DFT results

| Crystal | Symmetry | Method | Remark | Result |
|---|---|---|---|---|
| C2Cl16Si6 | P-1 | HSE06+D3 | doubtful | CBM effective mass 1.61 m_0 |
| MnCu5Sb (manganese copper antimonide) | P4/mmm, tetragonal | DFT-r2SCAN | - | density of states within about 0.2 eV of the Fermi energy 0.381 states/eV per atom; spin polarisation near the Fermi level -13.79 %; largest local magnetic moment (spin contribution) 4.009 μ_B; μ_orb of the most magnetic element 0.008 μ_B |